First-principles data

Q: What does r²SCAN give for P at the Σ11 (332)[1-10] symmetric tilt grain boundary in fcc Cu (substituting for Cu, 0.83 solute atoms per nm²)?
A: The shortest P–Cu interatomic distance is 2.30 angstrom, the Bader charge of the P solute is -0.58 e and the increase in normal expansion over the pure, solute-free grain boundary is -0.02 angstrom.